Computed values

formula	symmetry	method	remark	net moment [μB/atom]
TaNb2MoCo8	P3m1	HISS	doubtful: the cell isn't fully relaxed	1.6